Simulation summary

compound & symmetry & case & functional & result \\
\hline
tetragonal TaRu3Al2 & P4/mmm & - & r²SCAN+SOC & E_f -0.75 eV per atom \\
triclinic HgAl2Te2Se2 & P1 & - & SCAN & calculated band gap Eg 1.46 eV \\
tetragonal BeZnSi2P4 & I-4 & In_{Zn}, 1/5 substitution & r²SCAN+rVV10 & calculated largest energy gap near the Fermi level 1.546 eV; calculated energy gap between occupied and unoccupied states 0.000 eV \\
monoclinic ZrTiNi4Si12 & C2/m & - & r2SCAN & crystal density 4.551 g/cm3; mean nearest-neighbour distance 2.390 Å; unit-cell parameter a 7.551 Å; lattice parameter b 10.69 Å; c 7.361 Å; β (conventional cell) 119.2 degrees \\